Calculated properties

Calculations on the reaction Ru(tmm)(CO)* → Ru(CO)* + tmm* on Ru/Si-terminated CsCl-type RuSi(110) (tmm: trimethylenemethane) with r2SCAN+rVV10//rev-vdW-DF2 (remark: this method puts whole depositions too far uphill) yield a ΔE of reaction with adsorbates at infinite separation of 1.00 eV.
With LC-ωPBE-D3(BJ)/SMD//B3LYP-D4, we obtain for the aqueous cleavage of the Si-O bond of Si(OSiH3)2(CH3)-OSiH3 (a cluster model of a low-k organosilicate) by water (helped by H3PO4) (3 further explicit waters, etchant at 1 mol/L, associative path) (remark: this method missed its lab check; the change with temperature is unreliable) a log10 of the Eyring rate constant per bond (s⁻¹) at 80 °C and 1 M etchant of -3.9 and a log10 of the Eyring rate constant per bond (s⁻¹) at 160 °C and 1 M etchant of -2.8.
Calculations on the surface reaction MoF₆* + SiH₃* ⟶ MoF₅* + SiH₃F* on the Si-terminated tetragonal MoSi₂(112) slab with optB88-vdW//rev-vdW-DF2 (remark: this method puts whole depositions too far uphill) yield a ΔE of reaction with adsorbates at infinite separation of -0.03 eV.
With HSE06 on r2SCAN geometries, we obtain for an O atom (neighbours Ga at 1.81 Å (which has 4 O), Ga at 1.91 Å (6 O), In at 2.23 Å (6 O); H at 2.10 Å; 2.1 Å from the defect) at interstitial H (charge 0; as H on metal; nearest metals Zn at 1.7 Å, Ga at 2.2 Å, Ga at 2.7 Å, In at 2.9 Å and Zn at 3.2 Å) in melt-quenched amorphous InGaZnO₄ (quench rate 3 K/ps) (remark: a learned potential made the glass; this form is never the stable one in HSE06) an oxygen-17 isotropic hyperfine coupling (HFC) of -34.9 MHz, a ¹⁷O hyperfine coupling Axx (smallest-magnitude principal value) of -13.5 MHz, an intermediate-magnitude ¹⁷O A-tensor principal component of -14.3 MHz and a ¹⁷O HFC tensor principal value of greatest magnitude of -76.8 MHz.
Calculations on an O atom (bonded to 1 In, 1 Ga and 1 Zn; 2.56 Å from the defect) at an O vacancy holding one H (charge +1; as H on metal; the missing O was bonded to 1 Ga and 3 Zn; nearest metals Ga at 1.7 Å, Zn at 2.1 Å, Zn at 2.1 Å, Zn at 2.3 Å and Ga at 3.0 Å) in In-Ga-Zn oxide (amorphous, 1:3:2 metal atomic ratio) with r2SCAN (remark: not checked against measurements; a learned potential made the glass; without the cell's charged background, about 0.2 eV higher per unit of positive charge; with the core hole its sign may differ) yield an O 1s XPS binding energy shift (initial-state approximation) referenced to the mean of all O sites in the defect-free film of -0.28 eV and an initial-state oxygen 1s core-electron binding energy minus that of the same atom without the defect of 0.36 eV.
Calculations on a C atom (bonded to H and 2 C, and to Rh of the surface; one of 5 alike) of intact adsorbed aniline on clean (111) surface of rhodium (θ = 1.01 nm⁻²) with r2SCAN ΔSCF on r2SCAN+rVV10 geometries (remark: not checked against measurements) yield a ΔEB(C 1s) with Φ of the adsorbate-free surface added, referenced to the C site in gaseous PhNH2 bonded to H and 2 C at heavy-atom distances of 1.39 and 1.39 Å of -0.22 eV, an initial-state part of the C 1s shift (relative to C bonded to H and 2 C in gaseous aniline, 1.39 and 1.39 Å from its heavy neighbours, after adding the adsorbate-free surface's work function) of 2.46 eV and a final-state (screening) part of the C 1s shift (relative to C bonded to H and 2 C in gaseous aniline, 1.39 and 1.39 Å from its heavy neighbours, after adding the adsorbate-free surface's work function) of -2.68 eV.
With HSE06 ΔSCF on r2SCAN+rVV10 geometries, we obtain for a Cl atom (in Cl3Hf; bonded to Hf; accepting an H bond from O; one of 3 alike) of the adsorbed product of the step O-H* + HfCl4 → O-HfCl3* + HCl on OH/H₂O-terminated GaN(0001) (3:1, one adsorbate on each top Ga atom) (θ = 0.95 nm⁻²) (remark: its lab check passed, but had no case like this; the slab has an unscreened polarization field; the surface is metastable, as it has a lower form; the slab's own field lowers the top's lines by roughly 0.2 eV against the substrate's; the product may have lower forms) a Cl 2p3/2 binding energy (referenced to the vacuum level of the adsorbate-free surface, calibrated to one measured line) of 203.40 eV.
Calculations on interstitial Al in Al5Mo (R-3c) (Al-Al dumbbell on Al's site, lowest such form found) with r2SCAN + dilute-defect thermodynamics (remark: not checked against measurements) yield an effective defect formation energy E_f,eff from the local Arrhenius slope of concentration at 300 °C, stoichiometric compound of 4.65 eV, an effective formation energy at 300 °C with 0.2 at.% excess Al of 4.49 eV and an effective formation energy at 300 °C with 0.2 at.% excess Mo of 5.04 eV.
With r2SCAN + Landauer transport, we obtain for the Σ3 (111)[1-10] symmetric tilt grain boundary in rock-salt HfN (remark: this method missed its lab check on pure metals' clean boundaries; may not be converged) an AR of 0.748 fΩ m², a 1 − T̄ (T̄ = mean electron transmission probability) of 47.0 % and a Landauer G/A of 0.6286 ×10¹⁵ S/m².
With ωB97M(2) with measured sublimation enthalpies, we obtain for the reaction Ru(dmpd)2(g) + 3/2 CH3OH(g) → Ru(s) + 7 C2H4(g) + 3/2 CO(g) (dmpd: 2,4-dimethylpentadienyl) (remark: the same calculation in ωB97M-V missed its lab check) a ΔH_rxn(298 K) of 4.32 eV.
Calculations on the conversion of [AlF₃(H₂O)₃] to [AlF₃(OH)(H₂O)]⁻ in water by H⁺ dissociation coupled with H₂O elimination with r2SCAN-D4/SMD//B3LYP-D4 with 12 explicit outer waters (remark: the same calculation in ωB97M-V/SMD missed its lab check; the method's mean absolute error on like measurements is 2.6 log units) yield a −log Ka at 25 °C of 7.4.
Calculations on the gas-phase electron-impact dissociative ionization RhBr(CO)₃ + e⁻ → CO⁺ + RhBr(CO)₂ + 2e⁻ with B2GP-PLYP-D3(BJ)//ωB97X-D3(BJ) (remark: not checked against measurements) yield a thermodynamic threshold (T = 0 K) of 15.48 eV.
With scalar-relativistic MP2, we obtain for a two-atom system of uncharged H and Mn in free space (lowest-lying state found, central collision (b = 0), energy in the centre-of-mass frame) (remark: not checked against measurements) a distance of closest approach r0 at E = 10 eV of 0.836 Å, a distance of closest approach r0 at E = 30 eV of 0.632 Å, a distance of closest approach r0 at E = 100 eV of 0.4318 Å, a distance of closest approach r0 at E = 300 eV of 0.2828 Å, a distance of closest approach r0 at E = 1000 eV of 0.1502 Å and a distance of closest approach r0 at E = 3000 eV of 0.0733 Å.
With r2SCAN + spin-orbit coupling, we obtain for La₃Ga (Pm3̄m) (r2SCAN-optimized geometry) (remark: the lattice has imaginary phonons at 295 K in one or more functionals) a resistivity–mean free path product, constant-λ approximation of 11.2 ×10⁻¹⁶ Ω m².
With HISS, we obtain for V_As in zinc-blende GaAs (total spin moment of 0 μB in the +1 charge state and 1 μB in the 0 charge state) (remark: one charge is never the lowest (negative U); such values missed their lab check) a vertical photoluminescence energy for electron capture at charge +1 of 0.08 eV, an optical ionization energy (vertical) for electron detrapping from charge 0 of 1.00 eV, a classical (Franck-Condon) emission energy for radiative hole capture at charge 0 of 0.72 eV and a vertical photoionization energy for hole emission from charge state +1 of 1.64 eV.
With HSE06 ΔSCF on r2SCAN+rVV10 geometries, we obtain for a Hf atom (in C6H18HfN3; bonded to 3 N, and to 3 O of the surface) of the adsorbed product of the step O-H* + Hf(NMe2)4 → O-Hf(NMe2)3* + HNMe2 on hydroxylated MgO(111) (13.1 bridging OH/nm²) (θ = 1.09 nm⁻²) (remark: not checked against measurements; the product may have lower forms; less sure for a transition metal in a compound) a shift of the Hf 4f7/2 core-electron binding energy (CEBE) from that of Hf bonded to 4 N in an isolated Hf(NMe2)4 molecule of -2.07 eV.